DFT results

| crystal | space group | system | method | cell volume per atom [Å³/atom] |
|---|---|---|---|---|
| Na2CaSnO4 | C2/m | -0.8% biaxial strain in the (010) plane | DFT (LDA) | 12 |